Computed values

Calculations on AsCl6Cs2Na (space group Fm-3m) with LDA yield a formation energy of -1.68 eV per atom. Calculations on AlB$_4$N$_5$ (space group I$\bar{4}$m2, No. 119) with PET-MAD-S 1.6 (machine-learned potential) yield a formation energy of -1.22 eV per atom. Calculations on AgLa$_2$Y (space group I$\bar{4}$m2, No. 119) (in the MgLa$_2$Y lattice) with PBEsol (remark: doubtful: the average over energy may be far from the value at the Fermi level itself, and can even change the other way) yield a density of states within about 0.2 eV of the Fermi level of 1.653 states/eV per atom. Calculations on VCrC (space group P3m1, No. 156) with PBEsol+SOC yield a density of states within about 0.2 eV of the Fermi level of 0.563 states/eV per atom. Calculations on CdTi$_2$C (space group R3m, No. 160) with PBEsol yield a lowest optical phonon at the zone centre (negative if imaginary) of 84.77 cm⁻¹. Calculations on ordered AuAlS$_{0.5}$Se$_{1.5}$ (space group C2, No. 5) with LDA (remark: doubtful) yield a hole mass (harmonic mean over directions) of 0.647 m_e. With evGW0@r2SCAN, we obtain for TiSi$_2$C$_3$ (space group P3m1, No. 156) (-3% uniaxial deformation along [0001], cell otherwise fixed) a calculated band gap of 1.77 eV. Calculations on Ag$_2$SI$_4$ (space group I4/m, No. 87) with MACE-MPA-0 (machine-learned potential) (remark: doubtful: it relaxed to a cell whose proportions differ from the given one's by over 8%; without LO-TO splitting) yield a highest zone-center phonon frequency of 181 cm⁻¹. Calculations on SrZn2GaGe (space group I4mm) with PBEsol yield a volume of 19.5 Å³ per atom. Calculations on Mg$_3$Pt$_2$Au (space group P4/mmm, No. 123) with r2SCAN yield a lattice constant a of 3.026 Å, a lattice constant c of 10.56 Å, a density of 11.34 g/cm³, a mean distance to the nearest neighbour of 2.745 Å, a shortest distance from Pt to its first shell of neighbours of 2.719 Å and a longest distance from Pt to its first shell of neighbours of 3.026 Å. With HSE06, we obtain for Na6OTe2 (space group P-3m1) a volume of 23.3 Å³ per atom. With r2SCAN, we obtain for RbAgO$_2$ (space group Cmcm, No. 63) a static dielectric constant of 6.4. Calculations on BeZnTe$_2$ (space group P$\bar{4}$m2, No. 115) (+0.8% strain applied along the [110] axis) with r2SCAN yield a lattice constant a of 4.165 Å, a lattice constant c of 5.909 Å, a density of 5.340 g/cm³, a mean distance to the nearest neighbour of 2.521 Å, a shortest distance from Te to its first shell of neighbours of 2.486 Å and a longest distance from Te to its first shell of neighbours of 2.624 Å. Calculations on NaAcPb2SeS3 (space group Immm) with r2SCAN yield a hole mass (harmonic mean over directions) of 0.183 m_e, a highest zone-centre vibration of the computed cell of 218.1 cm⁻¹ and an energy of mixing from NaAcPb2S4 and NaAcPb2Se4 in the I4/mmm structure of 11.87 meV/atom. Calculations on OF$_2$ (space group I4$_1$/amd, No. 141) (external pressure of 1 GPa) with rVV10 yield a volume of 14.2 Å³ per atom. With PET-MAD-S 1.6 (machine-learned potential), we obtain for ordered Rb$_{0.5}$K$_{0.5}$Br (space group Fm$\bar{3}$m, No. 225) a volume of 33.6 Å³ per atom. With PET-OMat-S (machine-learned potential), we obtain for cubic BaFeO$_3$ (space group Pm$\bar{3}$m, No. 221) (biaxially strained by +2.4% in the (111) plane, cell otherwise fixed) a lowest optical phonon at the zone centre (negative if imaginary) of 143.4 cm⁻¹. With WC, we obtain for alpha′-Ag$_3$In (space group Pm$\bar{3}$m, No. 221) (-0.5% strain applied along the [111] axis) (remark: doubtful: the k-mesh, or the interpolation on it, may be too coarse) a lowest optical phonon at the zone centre (negative if imaginary) of 101.7 cm⁻¹. With r2SCAN, we obtain for In3Ga2AlAs6 (space group C222) a volume of 25.5 Å³ per atom. With LDA, we obtain for ordered Rb$_{0.5}$K$_{1.5}$NaP (space group P3m1, No. 156) a volume of 28.7 Å³ per atom. With r2SCAN, we obtain for Ta$_6$O (space group C2/m, No. 12) (external pressure of 10 GPa) a density of states within about 0.2 eV of the Fermi level of 0.473 states/eV per atom. With rVV10, we obtain for the copper thorium bromide Cu2ThBr6 (space group P-31m) a calculated band gap of 1.76 eV. With WC, we obtain for ordered MgSe$_{0.5}$Te$_{0.5}$ (space group R$\bar{3}$m, No. 166) a formation energy of -1.08 eV per atom. Calculations on V$_3$Cu (space group Cmmm, No. 65) (external pressure of 10 GPa) with HSE06 yield a density of states within about 0.2 eV of the Fermi level of 0.616 states/eV per atom and a mean Fermi velocity of 4.511 10⁵ m/s. With rVV10, we obtain for Ti$_4$SnS$_5$Se$_5$ (space group P3m1, No. 156) a bulk modulus of 38 GPa. With HSE06, we obtain for Zn4SeTe3 (space group P3m1) a calculated smallest direct gap of 1.554 eV, a hole mass (harmonic mean over directions) of 0.286 m_e, a shear modulus (Hill average) of 24.48 GPa, a Young's modulus (Hill average) of 63.14 GPa, an elastic constant C11 of 84.28 GPa and an elastic constant C12 of 36.17 GPa. With r2SCAN, we obtain for KYIn$_2$Br$_6$ (space group R3, No. 146) (remark: without LO-TO splitting) a highest zone-center phonon frequency of 182 cm⁻¹. With r2SCAN, we obtain for ScZrSnN (space group P-6m2) (on the lattice of ScTiSnN) a resistivity from phonons at 300 K (in the basal plane) of 12.82 μΩ cm, a resistivity from phonons at 300 K (along c) of 115.3 μΩ cm, an electron-phonon coupling constant λ of 0.266 and an electrons' mean free path at 300 K of 11.64 nm. With r2SCAN, we obtain for Hf2SnGeO8 (space group I-4m2) (remark: doubtful) a hole mass (harmonic mean over directions) of 1.594 m_e. Calculations on W$_3$TiC$_4$ (space group Amm2, No. 38) with PET-MAD-S 1.6 (machine-learned potential) yield a formation energy of -0.33 eV per atom. With PET-OMAD-S (machine-learned potential), we obtain for ordered Sn$_{0.25}$Si$_{0.25}$Ge$_{0.5}$ (space group P$\bar{4}$m2, No. 115) a formation energy of 0.06 eV per atom. Calculations on ScHf$_2$N$_2$ (space group Immm, No. 71) with r2SCAN yield a volume of 14.0 Å³ per atom.